HSE06 on r2SCAN geometries run on amorphous oxide with a metal composition of In:Ga:Zn = 1:1:2, O atom (bonded to 2 In and 1 Zn; to 3 In and 1 Zn without the defect; 3.72 Å from the defect) at an O vacancy holding two H (charge 0; as two H on metals; the missing O was bonded to 2 In and 2 Zn; nearest metals Zn at 1.8 Å, In at 2.2 Å, In at 2.4 Å, Zn at 2.6 Å and Ga at 3.3 Å) (remark: such values missed their lab check; a learned potential made the glass) finished: ¹⁷O quadrupolar coupling constant C_Q = 3.57 MHz
HSE06 on r2SCAN+rVV10 geometries run on antipolar Pbca-ZrO2 with 6.25% of the host cations replaced by silver and 4.69% of the oxygen sites left vacant to compensate, relaxed lattice parameters and positions (zero stress), one Zr30Ag2O61 SQS, no configurational averaging (remark: not checked against measurements) finished: energy above the monoclinic phase = 50.5 meV per formula unit
r2SCAN+rVV10 run on adsorbate-free Al(111), surface Al atom (bonded to 3 Al, and to C and Zn of the adsorbate; 1.7 Å above the adsorbate-free surface's top heavy atom) beside the adsorbed product of the step ZnEt* → Zn* + Et* (earlier: ZnEt2 dissociates at its bond to Et), surface coverage 0.91 nm⁻² (remark: the product may have lower forms) finished: length of the shortest aluminum–aluminum bond = 2.58 Å, longest Al–Al bond length = 2.97 Å, Al–C(ads) bond length = 1.97 Å, Al–Zn(ads) bond length = 2.49 Å
LAK on r2SCAN geometries run on amorphous In-Ga-Zn oxide (In:Ga:Zn = 10:1:1), O atom (bonded to 4 In at 2.09 to 2.60 Å), defect-free, quenched sample 6 (remark: such values missed their lab check; a learned potential made the glass) finished: ¹⁷O quadrupolar coupling constant C_Q = -2.00 MHz